Computed values

polar orthorhombic hafnium oxide (Pca21), C_O-Mg_Hf, charge +1, spin 1/2, on the O site with 3 Hf at a mean 2.10 Å, about C1 symmetry, nucleus: O with 1 C at 1.39 Å, 1 Mg at 2.13 Å and 2 Hf at 2.29 to 2.64 Å, 1.39 Å from the atom with the most spin; PBEsol on HSE06 geometries (remark: the electron may be partly the host's own); ¹⁷O Fermi contact term: -9.51 MHz; anisotropic ¹⁷O hyperfine coupling constant b (A∥ = a + 2b): -19.0 MHz; ¹⁷O C_Q: -6.92 MHz; ∫(ρ↑ − ρ↓) dV over the atom's Voronoi cell: 0.113 electrons
zinc oxide, Os_Zn defect, charge +1, spin 3/2, about Cs symmetry, nucleus: O with 4 Zn at 1.97 to 1.98 Å, 3.44 Å from the atom with the most spin; r²SCAN on HSE06 geometries (remark: the ground state is unsure; in a test radical the isotropic part was over 25% off the all-electron value); ¹⁷O Fermi contact term: -11.5 MHz; anisotropic ¹⁷O hyperfine coupling constant b (A∥ = a + 2b): -1.55 MHz
α-quartz silica, Sn_Si-Sn_Si, charge -1, spin 1/2, about C1 symmetry, nucleus: O with 1 Si at 1.59 Å and 1 Sn at 1.95 Å, 3.35 Å from the atom with the most spin; r²SCAN on HSE06 geometries (remark: a lower, rearranged state exists; in a test radical the isotropic part was over 25% off the all-electron value); ¹⁷O Fermi contact term: -21.5 MHz; anisotropic ¹⁷O hyperfine coupling constant b (A∥ = a + 2b): -4.56 MHz
cubic Y2O3 (Ia-3), Hf on Y's site next to Zr on Y's site, charge +1, spin 1/2, on the Y site with 6 O at a mean 2.28 Å and the Y site with 6 O at a mean 2.28 Å, about C1 symmetry, nucleus: O with 1 Zr at 2.13 Å and 3 Y at 2.26 to 2.33 Å, 2.13 Å from the atom with the most spin; PBEsol on HSE06 geometries; ¹⁷O Fermi contact term: -8.10 MHz; anisotropic ¹⁷O hyperfine coupling constant b (A∥ = a + 2b): -4.54 MHz; ¹⁷O C_Q: -1.28 MHz; ∫(ρ↑ − ρ↓) dV over the atom's Voronoi cell: 0.074 electrons
zircon (ZrSiO4), Al_Si-v_O, charge +2, spin 1/2, about C1 symmetry, nucleus: O with 2 Zr at 2.18 to 2.24 Å and 1 O at 2.45 Å, with the most spin; DFT-HSE06; ¹⁷O Fermi contact term: -40.9 MHz; anisotropic ¹⁷O hyperfine coupling constant b (A∥ = a + 2b): -133 MHz; ¹⁷O C_Q: -16.0 MHz; asymmetry parameter of the electric-field-gradient (EFG) tensor: 0.20; ∫(ρ↑ − ρ↓) dV over the atom's Voronoi cell: 0.935 electrons; site-projected net spin of s character (PAW sphere): 0.012 electrons
monoclinic zirconia (P21/c), Cl_O-F_i, charge +1, spin 1/2, on the O site with 3 Zr at a mean 2.09 Å, about C1 symmetry, nucleus: O with 4 Zr at 2.17 to 2.26 Å, 2.66 Å from the atom with the most spin; DFT-HSE06 (remark: this charge is never the stable one); ¹⁷O Fermi contact term: -8.01 MHz; anisotropic ¹⁷O hyperfine coupling constant b (A∥ = a + 2b): -4.13 MHz; ¹⁷O C_Q: -0.80 MHz; asymmetry parameter of the electric-field-gradient (EFG) tensor: 0.66; ∫(ρ↑ − ρ↓) dV over the atom's Voronoi cell: 0.022 electrons; site-projected net spin of s character (PAW sphere): 0.001 electrons
beta-gallium oxide (C2/m), S_O-Zn_Ga, charge 0, spin 1/2, on the Ga site with 4 O at a mean 1.84 Å and the O site with 3 Ga at a mean 1.91 Å, about Cs symmetry, nucleus: O with 4 Ga at 1.88 to 2.10 Å, 2.96 Å from the atom with the most spin, mean of 2 alike; PBEsol on HSE06 geometries (remark: this charge is never the stable one); ¹⁷O Fermi contact term: -2.87 MHz; anisotropic ¹⁷O hyperfine coupling constant b (A∥ = a + 2b): -4.15 MHz; ¹⁷O C_Q: -2.56 MHz; ∫(ρ↑ − ρ↓) dV over the atom's Voronoi cell: 0.025 electrons
α-alumina, Ga_Al-Cu_i, charge +3, spin 1, about C1 symmetry, nucleus: O with 4 Al at 1.91 to 2.13 Å and 1 Cu at 1.92 Å, 1.92 Å from the atom with the most spin; DD-PBE0 on HSE06 geometries; ¹⁷O Fermi contact term: -19.8 MHz; anisotropic ¹⁷O hyperfine coupling constant b (A∥ = a + 2b): -14.6 MHz; ¹⁷O C_Q: -3.33 MHz; ∫(ρ↑ − ρ↓) dV over the atom's Voronoi cell: 0.150 electrons
cubic indium oxide, Hf_In-Zn_In, charge +1, spin 1/2, on the In site with 6 O at a mean 2.19 Å and the In site with 6 O at a mean 2.19 Å, about C1 symmetry, nucleus: O with 1 Zn at 2.06 Å and 3 In at 2.24 to 2.34 Å, 2.6 Å from the atom with the most spin; DD-PBE0 on HSE06 geometries (remark: a lower, rearranged state exists); ¹⁷O Fermi contact term: -41.7 MHz; anisotropic ¹⁷O hyperfine coupling constant b (A∥ = a + 2b): -55.5 MHz; ¹⁷O C_Q: -6.29 MHz; ∫(ρ↑ − ρ↓) dV over the atom's Voronoi cell: 0.347 electrons
rutile titanium dioxide (P42/mnm), Ru_Ti defect, charge +1, spin 3/2, about D2h symmetry, nucleus: O with 3 Ti at 1.95 to 1.97 Å, 3.55 Å from the atom with the most spin, mean of 4 alike; DD-PBE0 on HSE06 geometries; ¹⁷O Fermi contact term: -0.36 MHz; anisotropic ¹⁷O hyperfine coupling constant b (A∥ = a + 2b): 0.27 MHz; ¹⁷O C_Q: 1.48 MHz; ∫(ρ↑ − ρ↓) dV over the atom's Voronoi cell: 0.006 electrons
MgO (Fm-3m), Na on Mg's site next to Ti on Mg's site, charge 0, spin 1/2, about Cs symmetry, nucleus: O with 5 Mg at 2.11 to 2.13 Å and 1 Ti at 2.12 Å, 2.12 Å from the atom with the most spin; PBEsol on HSE06 geometries; ¹⁷O Fermi contact term: 1.89 MHz; anisotropic ¹⁷O hyperfine coupling constant b (A∥ = a + 2b): -3.61 MHz; ¹⁷O C_Q: -0.71 MHz; ∫(ρ↑ − ρ↓) dV over the atom's Voronoi cell: 0.027 electrons
hexagonal lanthanum oxide (P-3m1), F_O-Sr_La, charge +1, spin 1/2, on the O site with 6 La at a mean 2.73 Å, about C1 symmetry, nucleus: O with 5 La at 2.79 to 2.83 Å, 1 Sr at 2.83 Å and 6 O at 2.98 to 3.19 Å, with the most spin; r²SCAN on HSE06 geometries (remark: a lower, rearranged state exists; in a test radical the isotropic part was over 25% off the all-electron value); ¹⁷O Fermi contact term: -74.2 MHz; anisotropic ¹⁷O hyperfine coupling constant b (A∥ = a + 2b): -101 MHz
HZO (Pc), Al_Zr-v_O, polar orthorhombic phase, Hf and Zr in alternate (001) planes, charge 0, spin 1/2, on the O site with 2 Hf and 2 Zr at a mean 2.19 Å, about C1 symmetry, nucleus: O with 2 Hf at 2.14 to 2.23 Å and 2 Zr at 2.16 to 2.24 Å, 2.24 Å from the atom with the most spin; r²SCAN on HSE06 geometries (remark: in a test radical the isotropic part was over 25% off the all-electron value); ¹⁷O Fermi contact term: -11.6 MHz; anisotropic ¹⁷O hyperfine coupling constant b (A∥ = a + 2b): -3.78 MHz
zircon-type hafnium silicate, Ti_Hf-v_Si, charge -3, spin 1/2, about Cs symmetry, nucleus: O with 1 Si at 1.62 Å and 2 Hf at 2.26 to 2.27 Å, 2.21 Å from the atom with the most spin; r²SCAN on HSE06 geometries (remark: in a test radical the isotropic part was over 25% off the all-electron value); ¹⁷O Fermi contact term: -86.3 MHz; anisotropic ¹⁷O hyperfine coupling constant b (A∥ = a + 2b): -15.3 MHz
tetragonal SrTiO3 (I4/mcm), Re on Ti's site, charge +2, spin 1/2, about C1 symmetry, nucleus: O with 1 Re at 1.84 Å, 1 Ti at 2.18 Å and 2 Sr at 2.75 Å, 1.84 Å from the atom with the most spin; r²SCAN on HSE06 geometries (remark: some of the distortion may be the host's own; in a test radical the isotropic part was over 25% off the all-electron value); ¹⁷O Fermi contact term: 1.77 MHz; anisotropic ¹⁷O hyperfine coupling constant b (A∥ = a + 2b): -1.74 MHz
IGZO (P2/m), W_In defect, Ga and Zn ordered in rows, charge +1, spin 1, on the In site with 6 O at a mean 2.19 Å, about C2h symmetry, nucleus: O with 1 Ga at 1.96 Å and 3 In at 2.19 to 2.23 Å, 3.94 Å from the atom with the most spin, mean of 4 alike; PBEsol on HSE06 geometries (remark: sensitive to the k-mesh); ¹⁷O Fermi contact term: -7.00 MHz; anisotropic ¹⁷O hyperfine coupling constant b (A∥ = a + 2b): -0.70 MHz; ¹⁷O C_Q: -1.38 MHz; ∫(ρ↑ − ρ↓) dV over the atom's Voronoi cell: 0.009 electrons
rutile germanium dioxide, Hg_Ge defect, charge 0, spin 1, about D2h symmetry, nucleus: O with 3 Ge at 1.87 to 1.91 Å, 4.45 Å from the atom with the most spin, mean of 8 alike; DFT-HSE06; ¹⁷O Fermi contact term: -1.15 MHz; anisotropic ¹⁷O hyperfine coupling constant b (A∥ = a + 2b): -1.22 MHz; ¹⁷O C_Q: 8.00 MHz; asymmetry parameter of the electric-field-gradient (EFG) tensor: 0.11; ∫(ρ↑ − ρ↓) dV over the atom's Voronoi cell: 0.012 electrons; integrated p spin density inside the atomic PAW sphere: 0.011 electrons